First-principles data

When Ru2CoNiAl4 in P4/mmm is calculated with HSE12s, the density of states N(E) averaged over approximately E_F ± 0.4 eV is 0.184 states/eV per atom.
When a neutral vacant Ni site (next to 1 Co, 3 Mn and 8 Ni) in MnCoNi6 in C2/m (32-atom simulation cell) is calculated with HSE06, the density of states N(E) averaged over approximately E_F ± 0.4 eV is 0.276 states/eV per atom, the spin polarization P close to the Fermi level is -21.96 % and the maximum local spin moment is 3.981 μ_B.
When a Na atom occupying a Co lattice site in B2 CoGa in Pm-3m (1/16 substitution) is calculated with GGA-PBEsol, the density of states N(E) averaged over approximately E_F ± 0.4 eV is 0.569 states/eV per atom, the spin polarization P close to the Fermi level is 0.45 %, the cell spin magnetic moment is 1.061 μ_B and the maximum local spin moment is 0.342 μ_B.
When a vanadium atom occupying a Ti lattice site in Ti2Rh in I4/mmm (1/18 substitution) is calculated with r²SCAN, the density of states N(E) averaged over approximately E_F ± 0.4 eV is 0.552 states/eV per atom.
We ran r²SCAN on a Mo atom occupying a Cr lattice site in CrRh3 in Pm-3m (1/8 substitution) and found that its density of states N(E) averaged over approximately E_F ± 0.4 eV is 0.988 states/eV per atom, its spin polarization P close to the Fermi level is 26.83 %, its cell spin magnetic moment is 12.11 μ_B and its maximum local spin moment is 2.851 μ_B.
When a Li atom occupying a Ga lattice site (4-fold site) in Sr2Pt4Ga3Bi in C222 (1/9 substitution) is calculated with BLYP, the density of states N(E) averaged over approximately E_F ± 0.4 eV is 0.452 states/eV per atom.
We ran r²SCAN on Sr2Pd4CuGe3 in C222 and found that its density of states N(E) averaged over approximately E_F ± 0.4 eV is 0.496 states/eV per atom.
When Na substituting for Ni in NiAl2O4 in I41/amd (1 in 4) is calculated with r²SCAN (remark: doubtful: the cells may be in different spin or electronic states, so their differences needn't come from the stated change), the density of states N(E) averaged over approximately E_F ± 0.4 eV is 0.255 states/eV per atom.
When a Ti atom occupying a Hf lattice site (next to 6 N) in Hf2VCN2 in P3m1 (1/8 substitution) is calculated with HSE06 (remark: doubtful: the cells may differ in a second way, such as a distortion that only some of them made, so their differences needn't come from the stated change), the density of states N(E) averaged over approximately E_F ± 0.4 eV is 0.257 states/eV per atom.
When a neutral vacant Te site in La3Bi2Te in P-3m1 (24-atom simulation cell) is calculated with r²SCAN, the density of states N(E) averaged over approximately E_F ± 0.4 eV is 0.491 states/eV per atom.
We ran rVV10 on Ge2BiInTe5 in P3m1 and found that its density of states N(E) averaged over approximately E_F ± 0.4 eV is 0.335 states/eV per atom.
We ran HISS on Ag3CuZn12 in P4/mmm and found that its density of states N(E) averaged over approximately E_F ± 0.4 eV is 0.224 states/eV per atom.